Simulation summary

Al₆SnAu (P4/mmm), (1,1) superlattice by PET-OMat-S (machine-learned potential) -> G_VRH 14.42 GPa, isotropic Young's modulus in the Voigt–Reuss–Hill (VRH) scheme 40.39 GPa, Hill-averaged Poisson ratio 0.401, vL (polycrystal) 3.984 km s⁻¹, S-wave velocity of the polycrystalline material 1.623 km s⁻¹, elastic Debye temperature θD 208.3 K
NaLiTa₂O₆ (R3) by MACE-MPA-0+D3(BJ) (machine-learned potential) -> volume per atom 11.4 Å3/atom
CdHgZn2S2Se2 (P3m1), 2 + 2 superlattice by r²SCAN -> theoretical density 5.708 g/cc, average nearest-neighbor distance 2.419 angstrom, unit cell dimension a 4.080 angstrom, c-axis lattice parameter 26.88 angstrom, average distance d_avg from Hg to the 4 nearest atoms 2.576 angstrom, average distance d_avg from Cd to the 4 nearest atoms 2.561 angstrom
Nb₂Re (Fmmm) by GGA-PBEsol -> calculated band gap 0.00 eV